First-principles data

DFT (PBEsol) gives Se on the At site (Se_At) (22-fold site) in BaH₂At (Cm, No. 8) (on 1 of 8 sublattice sites) an average bond length at the dopant site (22 nearest neighbors) of 3.765 Å and a change in cell volume per atom of -5.463 %.